Calculated properties

According to DFT (r2SCAN), SnPb3Si4C5Ge3 in Pm, monoclinic has a density of states N(E) averaged over approximately E_F ± 0.4 eV of 0.191 states/eV per atom and a mixing enthalpy with respect to Pm Sn4Si4C5Ge3 and Pm Pb4Si4C5Ge3 of -13.58 meV/atom.